## yttrium manganese aluminum carbide (Y2MnAlC) [P4/mmm]
r²SCAN results
reflectance (450 nm): 50 %
reflectance (550 nm): 49 %
reflectance (633 nm): 48 %
reflectance (650 nm): 47 %

## sodium magnesium neptunium chloride (NaMgNpCl6) [P-31c]
r2SCAN+rVV10 results
net magnetic moment: 0.44 μB/atom

## KEuIrH6 [F-43m]
r²SCAN results
formation energy: -0.62 eV/atom

## BaAu4As3 [P4/mmm]
r²SCAN results
field gradient Vzz (Ba): -4.49 ×10²¹ V/m²
field gradient's asymmetry (Ba): 0.00
quadrupole coupling size (Ba): 25.6 MHz
highest NQR line (Ba): 12.8 MHz